At the r²SCAN level, the (311) surface of ordered Zr0.5Ti0.5Mn (Fm-3m) (remark: perhaps lowered by a distortion) shows a surface energy σ of 1.6 J/m2.
At the r²SCAN+rVV10 level, the (100) surface of Co2MnO5(OH) (Cm) shows a surface energy σ of 1.4 J/m2.